Calculated properties

Compound & Case & Functional & Remark & Result \\
\hline
Ge (Fd-3m) with In on 0.781% of the Ge sites (3.4×10²⁰ cm⁻³) & periodic array of neutral dopants, at the undoped r2SCAN lattice, no spin-orbit coupling, conduction band edge taken at L & TASK on r²SCAN geometries & not checked against measurements & energy of the conduction valley at Γ relative to the band edge (undoped host) -0.077 eV; change on doping in the energy of the conduction valley at Γ relative to the band edge 0.002 eV; energy of the conduction valley at 0.81 of the way from Γ to X relative to the band edge (undoped host) 0.439 eV; change on doping in the energy of the conduction valley at 0.81 of the way from Γ to X relative to the band edge -0.004 eV \\
Ge:Al (Fd-3m, [Al] = 6.8×10²⁰ cm⁻³, 1.56% of Ge sites) & neutral dopants arranged periodically, fixed undoped r2SCAN cell, without spin-orbit interaction, E$_{c}$ evaluated at L & r2SCAN & not checked against measurements & energy of the conduction valley at Γ relative to the band edge (undoped host) -0.062 eV; change on doping in the energy of the conduction valley at Γ relative to the band edge 0.033 eV; energy of the conduction valley at 0.81 of the way from Γ to X relative to the band edge (undoped host) 0.346 eV; change on doping in the energy of the conduction valley at 0.81 of the way from Γ to X relative to the band edge -0.022 eV \\
Ge:P (Fd-3m, [P] = 6.8×10²⁰ cm⁻³, 1.56% of Ge sites) & neutral dopants arranged periodically, fixed undoped r2SCAN cell, without spin-orbit interaction, E$_{c}$ evaluated at L & HSE06 on r²SCAN geometries & not checked against measurements & energy of the conduction valley at Γ relative to the band edge (undoped host) -0.042 eV; change on doping in the energy of the conduction valley at Γ relative to the band edge -0.015 eV; energy of the conduction valley at 0.81 of the way from Γ to X relative to the band edge (undoped host) 0.322 eV; change on doping in the energy of the conduction valley at 0.81 of the way from Γ to X relative to the band edge 0.022 eV \\
Ge (Fd-3m) with Si on 1.56% of the Ge sites (6.8×10²⁰ cm⁻³) & periodic array of neutral dopants, at the undoped r2SCAN lattice, no spin-orbit coupling, conduction band edge taken at L & TASK on r²SCAN geometries & not checked against measurements & energy of the conduction valley at Γ relative to the band edge (undoped host) -0.077 eV; change on doping in the energy of the conduction valley at Γ relative to the band edge 0.026 eV; energy of the conduction valley at 0.81 of the way from Γ to X relative to the band edge (undoped host) 0.439 eV; change on doping in the energy of the conduction valley at 0.81 of the way from Γ to X relative to the band edge -0.018 eV \\
heavily tin-doped germanium (Fd-3m, 3.12% of sites substituted, 1.4×10²¹ cm⁻³) & neutral dopants arranged periodically, fixed undoped r2SCAN cell, without spin-orbit interaction, E$_{c}$ evaluated at L & TASK on r²SCAN geometries & not checked against measurements & energy of the conduction valley at Γ relative to the band edge (undoped host) -0.077 eV; change on doping in the energy of the conduction valley at Γ relative to the band edge 0.023 eV; energy of the conduction valley at 0.81 of the way from Γ to X relative to the band edge (undoped host) 0.439 eV; change on doping in the energy of the conduction valley at 0.81 of the way from Γ to X relative to the band edge -0.039 eV \\
Ge:Pb (Fd-3m, [Pb] = 6.8×10²⁰ cm⁻³, 1.56% of Ge sites) & neutral dopants arranged periodically, fixed undoped r2SCAN cell, without spin-orbit interaction, E$_{c}$ evaluated at L & r2SCAN & not checked against measurements & energy of the conduction valley at Γ relative to the band edge (undoped host) -0.062 eV; change on doping in the energy of the conduction valley at Γ relative to the band edge 0.008 eV; energy of the conduction valley at 0.81 of the way from Γ to X relative to the band edge (undoped host) 0.346 eV; change on doping in the energy of the conduction valley at 0.81 of the way from Γ to X relative to the band edge -0.005 eV \\
Ge:C (Fd-3m, [C] = 3.4×10²⁰ cm⁻³, 0.781% of Ge sites) & neutral dopants arranged periodically, fixed undoped r2SCAN cell, without spin-orbit interaction, E$_{c}$ evaluated at L & LAK on r²SCAN geometries & not checked against measurements & energy of the conduction valley at Γ relative to the band edge (undoped host) 0.032 eV; change on doping in the energy of the conduction valley at Γ relative to the band edge -0.109 eV; energy of the conduction valley at 0.81 of the way from Γ to X relative to the band edge (undoped host) 0.301 eV; change on doping in the energy of the conduction valley at 0.81 of the way from Γ to X relative to the band edge 0.019 eV \\
Ge (Fd-3m) with N on 0.463% of the Ge sites (2.0×10²⁰ cm⁻³) & periodic array of neutral dopants, at the undoped r2SCAN lattice, no spin-orbit coupling, conduction band edge taken at L & r2SCAN & not checked against measurements & energy of the conduction valley at Γ relative to the band edge (undoped host) -0.061 eV; energy of the conduction valley at 0.81 of the way from Γ to X relative to the band edge (undoped host) 0.346 eV; change on doping in the energy of the conduction valley at 0.81 of the way from Γ to X relative to the band edge -0.040 eV \\
Ge:Sb (Fd-3m, [Sb] = 6.8×10²⁰ cm⁻³, 1.56% of Ge sites) & neutral dopants arranged periodically, fixed undoped r2SCAN cell, without spin-orbit interaction, E$_{c}$ evaluated at L & LAK on r²SCAN geometries & not checked against measurements & energy of the conduction valley at Γ relative to the band edge (undoped host) 0.032 eV; change on doping in the energy of the conduction valley at Γ relative to the band edge 0.017 eV; energy of the conduction valley at 0.81 of the way from Γ to X relative to the band edge (undoped host) 0.301 eV; change on doping in the energy of the conduction valley at 0.81 of the way from Γ to X relative to the band edge -0.013 eV \\
heavily aluminum-doped germanium (Fd-3m, 3.12% of sites substituted, 1.4×10²¹ cm⁻³) & neutral dopants arranged periodically, fixed undoped r2SCAN cell, without spin-orbit interaction, E$_{c}$ evaluated at L & LAK on r²SCAN geometries & not checked against measurements & energy of the conduction valley at Γ relative to the band edge (undoped host) 0.032 eV; change on doping in the energy of the conduction valley at Γ relative to the band edge 0.037 eV; energy of the conduction valley at 0.81 of the way from Γ to X relative to the band edge (undoped host) 0.301 eV; change on doping in the energy of the conduction valley at 0.81 of the way from Γ to X relative to the band edge -0.044 eV \\
Ge:Si (Fd-3m, [Si] = 8.1×10²⁰ cm⁻³, 1.85% of Ge sites) & neutral dopants arranged periodically, fixed undoped r2SCAN cell, without spin-orbit interaction, E$_{c}$ evaluated at L & r2SCAN & not checked against measurements & energy of the conduction valley at Γ relative to the band edge (undoped host) -0.062 eV; change on doping in the energy of the conduction valley at Γ relative to the band edge 0.018 eV; energy of the conduction valley at 0.81 of the way from Γ to X relative to the band edge (undoped host) 0.346 eV; change on doping in the energy of the conduction valley at 0.81 of the way from Γ to X relative to the band edge -0.018 eV \\
Ge:Te (Fd-3m, [Te] = 3.4×10²⁰ cm⁻³, 0.781% of Ge sites) & neutral dopants arranged periodically, fixed undoped r2SCAN cell, without spin-orbit interaction, E$_{c}$ evaluated at L & LAK on r²SCAN geometries & not checked against measurements; its carriers are neither clearly free nor bound & energy of the conduction valley at Γ relative to the band edge (undoped host) 0.032 eV; change on doping in the energy of the conduction valley at Γ relative to the band edge 0.016 eV; energy of the conduction valley at 0.81 of the way from Γ to X relative to the band edge (undoped host) 0.300 eV; change on doping in the energy of the conduction valley at 0.81 of the way from Γ to X relative to the band edge -0.056 eV \\